Calculated properties

We ran r2SCAN on the point defect Au_Ti in tetragonal Ti2Ag (I4/mmm) (1 in 18) and found that its a-axis length is 2.895 angstrom, its length of lattice vector c is 12.20 angstrom, its mean dopant–neighbour distance over the 12 closest atoms is 2.884 angstrom and its per-atom volume change ΔV/V_0 is -0.249 %.
When monoclinic BeZnS2 (Cm) is calculated with mTASK (remark: doubtful), the conduction-band effective mass is 0.39 m_e.
We ran BEEF-vdW on tetragonal Sc2Pd2Ag (P4/mbm) and found that its mean density of states in a window of roughly ±0.4 eV centred on E_F is 0.734 states/eV per atom.
We ran HSE06 on cubic V4CoOs3 (Im-3m) and found that its mean density of states in a window of roughly ±0.4 eV centred on E_F is 0.428 states/eV per atom, its spin polarization near E_F is 67.46 % and its largest on-site spin moment is 1.789 μB.
We ran HSE06+D3(BJ) on the point defect P_S (site 2 of 5) in trigonal W2MoS5Te (P3m1) (1 in 20) (remark: doubtful: it includes the strain energy of another functional's geometry) and found that its substitution energy E_sub is 1.77 eV.
When the point defect V_Sc[0] (site 1 of 2) in orthorhombic Sc4In3N7 (Immm) (28-atom cell, from the pure elements) is calculated with LDA (remark: doubtful: it includes the strain energy of another functional's geometry), the E_f is 9.73 eV.
We ran HSE06 on the point defect S_N (next to 1 C) in alpha-cobalt dicyanamide (1 in 24) and found that its calculated widest band gap in the vicinity of the Fermi level is 2.372 eV, its calculated occupied-unoccupied gap is 2.372 eV, its total magnetization of the cell is 5 μB and its largest on-site spin moment is 1.578 μB.
When the (010) surface of Cd4HgS5 (Imm2) (10.3 Å film) is calculated with MS2, the ionization potential (IP) is 5.92 eV.
We ran r2SCAN on hexagonal ZrOsAs(10-10) (P-62m) (22.7 Å film) and found that its E_surf is 2.10 J m-2.
We ran r2SCAN+D4 on monoclinic CaMg2Zn9 (C2/m) and found that its atomic volume is 16.3 Å³/atom.
When the (11-20) surface of Mo3Ru5 (P-6m2) (5.5 Å film) is calculated with HSE06, the electron work function is 4.44 eV.
We ran N12 on monoclinic Ca2ZnNAs(010) (P2_1/m) (5.7 Å film) and found that its ionization potential (IP) is 3.60 eV.
When orthorhombic La3PdGe3 (Imm2) is calculated with PBEsol, the mean density of states in a window of roughly ±0.2 eV centred on E_F is 0.838 states/eV per atom, the G_H is 26.36 GPa, the isotropic Young's modulus in the Voigt–Reuss–Hill (VRH) scheme is 70.37 GPa, the Poisson's ratio (Hill) is 0.335, the longitudinal sound speed in the polycrystalline material is 3.849 km s⁻¹ and the shear sound speed (polycrystalline) is 1.919 km s⁻¹.
When hexagonal LiCaSn(11-20) (P-6m2) (4.9 Å film) is calculated with PBEsol, the mean density of states in a window of roughly ±0.2 eV centred on E_F is 0.489 states/eV per atom.
When the point defect V_Ca[0] (next to 2 Al, 6 Ca and 6 Mg) in monoclinic Ca6Mg5Al (C2/m) (24-atom cell, from the pure elements) is calculated with PBEsol, the E_f is 1.21 eV.
When tetragonal NpOs2Si2 (I4/mmm) is calculated with r2SCAN, the mean density of states in a window of roughly ±0.4 eV centred on E_F is 0.601 states/eV per atom, the spin polarization near E_F is 22.29 % and the largest on-site spin moment is 3.570 μB.